Computed values

Q: What does DFT-r2SCAN give for UCaNa4O6 in Fdd2?
A: The magnetic moment is 0.00 μB per atom.